When a peroxide-type STH defect (q = +2) in a-InGaZnO4 (low density, 4.75 g cm⁻³) (in a few-Å radius around an O site at the VB edge, original nearest neighbors Zn 1.91 Å, Zn 1.98 Å, In 2.06 Å) is calculated with DFT (r2SCAN) (remark: a learned potential made the glass; not checked against measurements, and a related check on crystals missed; a single hole may be bound too weakly; one site in one model; the holes would rather be in the valence band), the E_CBM - E(+/2+) is 2.05 eV and the E(+/2+) - E_VBM is -0.45 eV.